Computed values

We ran DFT (PBEsol) on a two-dimensional crystal of PtSn2VS8 (+0.8% in-plane biaxial strain) and found that its electron work function is 6.20 eV.
When a two-dimensional crystal of MoTaSe4 (+2.4% in-plane biaxial strain) is calculated with PBE+rVV10L, the electron work function is 5.50 eV.
We ran HSE06 hybrid DFT on a two-dimensional crystal of GaCuSeTe (remark: doubtful: this k-mesh is coarse for a metal) and found that its electron work function is 5.43 eV.
When a sheet of W3Se4 is calculated with SCAN, the electron work function is 4.59 eV.
When a two-dimensional crystal of SnNiO2Cl2 (uniaxial ε = +1.5% along the shortest lattice translation) is calculated with revPBE (remark: doubtful), the electron work function is 4.99 eV.
When a two-dimensional crystal of SnZrTe4 (+0.8% in-plane biaxial strain) is calculated with DFT (PBEsol), the electron work function is 5.26 eV.
When a sheet of ReSSe (on the lattice of WSSe) is calculated with DFT (PBE) (remark: doubtful), the electron work function is 4.24 eV.
We ran rev-vdW-DF2 on a two-dimensional crystal of NbO2 (ε = +1.6% along the shortest lattice translation, zero transverse strain) (remark: doubtful: the cells may differ in a second way, such as a distortion that only some of them made, so their differences needn't come from the stated change) and found that its electron work function is 7.66 eV.
We ran DFT (PBEsol) on a sheet of TiSSe (+3% biaxial strain in its plane) and found that its electron work function is 5.43 eV.
We ran DFT (PBE) on a sheet of MoTe2 and found that its electron work function is 4.51 eV.
We ran r2SCAN meta-GGA on a two-dimensional crystal of Re2TaS5Se (in-plane uniaxial ε = +2.4%, ⊥ shortest lattice translation) (remark: doubtful) and found that its electron work function is 4.88 eV.
When a sheet of NbPtS2Se2 is calculated with DFT (PBEsol), the electron work function is 5.01 eV.
When a sheet of FeCoTe2 (+2.25% biaxial strain in its plane) is calculated with r2SCAN meta-GGA (remark: doubtful), the electron work function is 4.08 eV.
When a sheet of WPt2Te6 is calculated with RPBE, the electron work function is 3.91 eV.
When a two-dimensional crystal of NaF2 is calculated with HSEsol (remark: doubtful: this k-mesh is coarse for a metal), the electron work function is 6.78 eV.
We ran DFT-LDA on a two-dimensional crystal of NiSBr (uniaxial ε = +6% along the shortest lattice translation) and found that its electron work function is 5.62 eV.
We ran r2SCAN meta-GGA on a two-dimensional crystal of SnHfS2Se2 (remark: doubtful) and found that its electron work function is 6.02 eV.
When a two-dimensional crystal of NbSe2 (+1.5% in-plane uniaxial strain perpendicular to the shortest lattice vector, other dimensions fixed) is calculated with DFT (PBEsol), the electron work function is 5.62 eV.
We ran DFT (PBE) on a two-dimensional crystal of ReMoS4 and found that its electron work function is 4.47 eV.
We ran r2SCAN meta-GGA on a two-dimensional crystal of NbS2 (at the lattice parameters of NbSe2) and found that its electron work function is 6.29 eV.
When a sheet of RuPd4AlI2 (+3% biaxial strain in its plane) is calculated with rSCAN, the electron work function is 5.03 eV.
When a two-dimensional crystal of NiO (+0.75% in-plane biaxial strain) is calculated with r2SCAN meta-GGA, the electron work function is 4.87 eV.
When a two-dimensional crystal of ZrSeTe (+1.6% in-plane uniaxial strain perpendicular to the shortest lattice vector, other dimensions fixed) is calculated with DFT (PBEsol), the electron work function is 4.96 eV.
When a two-dimensional crystal of SnMoSe4 is calculated with DFT (PBE), the electron work function is 5.30 eV.
We ran DFT (PBEsol) on a sheet of NbCoTe2 (+2% biaxial strain in its plane) and found that its electron work function is 4.54 eV.
We ran DFT (PBE) on a two-dimensional crystal of ReMo2WTe8 and found that its electron work function is 4.08 eV.
When a sheet of SnSTe is calculated with DFT (PBE) (remark: doubtful), the electron work function is 5.88 eV.
When a sheet of SnTa2S4Se2 is calculated with DFT (PBE), the electron work function is 5.28 eV.
When a sheet of Nb2SeTe3 (+1.6% uniaxial strain along a shortest lattice vector) is calculated with PW91, the electron work function is 5.15 eV.
When a sheet of Mo2ReS3Se3 (+2% biaxial strain in its plane) is calculated with WC (remark: doubtful), the electron work function is 4.14 eV.
We ran r2SCAN meta-GGA on a two-dimensional crystal of MoTaSeTe3 (in-plane uniaxial ε = +1%, ⊥ shortest lattice translation) (remark: doubtful) and found that its electron work function is 5.07 eV.
When a two-dimensional crystal of ZrTe2 is calculated with HSEsol (remark: doubtful: this k-mesh is coarse for a metal), the electron work function is 4.96 eV.